Simulation summary

compound  system  functional  remark  change in the electron barrier on polarization switching (pointing away from the electrode minus toward it) [eV]
a shorted capacitor of wurtzite Al0.67Sc0.33N (0001) between Mo(110) electrodes  8 cation planes thick, ordered alloy with zigzag chains of the rarer cation, bcc Mo strained to fit the film, abrupt single-domain model, with 1/3 N removed and 1/3 O added for each outermost cation at its top interface, at the bottom electrode  LDA on r²SCAN+rVV10 geometries  the same calculation in r2SCAN+rVV10 missed its lab check; includes any change in the interface's bonding  -0.37
short-circuited VN(111)/Pca2_1-ZrO2(001)/VN(111) heterostructure with each electrode terminated by its V plane  NaCl-type VN strained onto a film of 8 cation planes, sharp-interface monodomain model, polarization relative to the cubic CaF₂-type structure  RPBE on r²SCAN+rVV10 geometries  the same calculation in r2SCAN+rVV10 missed its lab check; the electrode is strained by up to 5.0%; includes any change in the interface's bonding  -0.39
short-circuited TaN(111)/Pca2_1-Hf0.5Zr0.5O2(001)/TaN(111) heterostructure with each electrode terminated by its Ta plane  8 cation planes thick, ordered alloy, rock-salt TaN strained to fit the film, abrupt single-domain model, polarization counted from cubic fluorite, with 1 O added for each outermost cation at its top interface, at the top electrode  PBEsol on r²SCAN+rVV10 geometries  the same calculation in r2SCAN+rVV10 missed its lab check; an electrode reconstructed; includes any change in the interface's bonding  0.08
Ir/o-Hf0.5Zr0.5O2/Ir stack in short circuit ((001)-oriented Pca2_1 film, (111)-oriented metal)  8 cation layers, ordered cation arrangement, fcc iridium pseudomorphic to the film, single ferroelectric domain, abrupt junctions, P relative to centrosymmetric cubic fluorite  LDA on r²SCAN+rVV10 geometries  the same calculation in r2SCAN+rVV10 missed its lab check; the electrode is strained by up to 6.7%; includes any change in the interface's bonding  -0.43